DFT results

MACE-MPA-0 (machine-learned potential) gives rhombohedral Cd2In2O5 in No. 160 an elastic stiffness constant C44 of 23.87 GPa, a Poisson's ratio (Hill) of 0.396, a longitudinal wave velocity of the polycrystalline aggregate of 4.853 km s⁻¹, an aggregate shear-wave velocity V_S of 2.016 km s⁻¹ and a θ_D from the mean sound velocity of 273.3 K.

SCAN predicts that hexagonal Ca2PdZnP2 in No. 187 has a volume per atom of 20.0 Å3/atom.